Simulation summary

- tetragonal CsZn4As3 in P4/mmm, tetragonal, temperature: 300 K: r2SCAN meta-GGA lattice thermal conductivity (κl) along [100] 2.0 W m⁻¹ K⁻¹, κL along b 2.0 W m⁻¹ K⁻¹, κL,c 0.62 W m⁻¹ K⁻¹
- triclinic MnNbO3 in P-1, triclinic: r2SCAN+U shortest Nb–O distance 1.93 Å, shortest Mn–O distance 2.08 Å
- trigonal YSiTe3 in P-31m, trigonal: HSE06 + spin-orbit coupling 600 K conductivity-to-relaxation-time ratio (undoped) 6e-05 ×10¹⁸ per Ω m s, 900 K conductivity-to-relaxation-time ratio (undoped) 0.0056 ×10¹⁸ per Ω m s
- orthorhombic MgTa2O6 (magnesium tantalate) in Pbcn, orthorhombic, electrons: r2SCAN + spin-orbit coupling absolute Seebeck coefficient S(T = 300 K) at doping level N = 1e+18 cm⁻³ -708 μV/K, absolute Seebeck coefficient S(T = 300 K) at doping level N = 1e+19 cm⁻³ -510 μV/K, absolute Seebeck coefficient S(T = 300 K) at doping level N = 1e+20 cm⁻³ -314 μV/K, absolute Seebeck coefficient S(T = 300 K) at doping level N = 1e+21 cm⁻³ -135 μV/K